Computed values

tetragonal Cs2US2Cl2 (space group I4/mmm) | r²SCAN+rVV10 | d<sub>NN</sub>(U–S): 2.65 Å | d<sub>NN</sub>(U–Cl): 2.77 Å | d<sub>NN</sub>(Cs–Cl): 3.47 Å